Simulation summary

Q: What does r²SCAN give for Sr2Ag2RuO6 in C2/m?
A: The mean spins with what they induce (Ru) is 1.99 μB.

Task: estimate the r²SCAN+U result for tetragonal MnLi$_{4}$Cl$_{6}$F in I$\bar{4}$m2.
Answer: mean spins with what they induce (Mn) 4 μB

Task: estimate the r²SCAN result for Sr2YCu2AlO7 in Ima2.
Answer: mean spins with what they induce (Cu) 0.63 μB

Q: What does r²SCAN+U give for MnZrO4 in P2/c?
A: The mean spins with what they induce (Mn) is 3 μB.

Q: What does r²SCAN+U give for monoclinic strontium iron fluoride (SrFeF$_{5}$) in P2$_{1}$/c?
A: The mean spins with what they induce (Fe) is 5 μB.

Q: What does r²SCAN give for CrPaRuO6 in P-31c?
A: The mean spins with what they induce (Cr) is 2.8 μB and the mean spins with what they induce (Ru) is 1.8 μB.

Q: What does r²SCAN+U give for monoclinic WMnYNaO$_{6}$ in P2$_{1}$?
A: The mean spins with what they induce (Mn) is 5 μB.

Task: estimate the r²SCAN+U result for Cr2VO5 in I41/amd.
Answer: mean spins with what they induce (Cr) 3 μB and mean spins with what they induce (V) 1 μB

Q: What does r²SCAN+U give for BaV2F8 in C2/m?
A: The mean spins with what they induce (V) is 2 μB.

Task: estimate the r²SCAN result for CuPtSbO₆ in C2/c.
Answer: mean spins with what they induce (Cu) 0.91 μB

Task: estimate the r²SCAN result for AgRhIO6 in P-31c.
Answer: mean spins with what they induce (Rh) 0.94 μB

Task: estimate the r²SCAN result for rhombohedral V-Cr-Al compound V$_{3}$Cr$_{2}$Al$_{2}$ in R$\bar{3}$m.
Answer: mean spins with what they induce (Cr) 2.39 μB